DFT results

MACE-MPA-0 (machine-learned potential) run on TiNbMo2N4 (P-3m1, no. 164) finished: elastic modulus C44 = 94.90 GPa, Voigt-Reuss-Hill Poisson ratio ν_VRH = 0.331, isotropic aggregate VP = 7.858 km s⁻¹, transverse wave speed cT in a polycrystalline solid = 3.954 km s⁻¹, θD from the mean sound velocity = 609.6 K
PBEsol run on BeZnSe2 (Cm, no. 8), +1.6% uniaxial strain parallel to [010] finished: theoretical E_gap = 2.40 eV